First-principles data

Calculations on the (001) facet of MgZnGa (space group No. 12) (14.8 Å film) with r²SCAN yield a density of states within about 0.2 eV of the Fermi level of 0.273 states/eV per atom.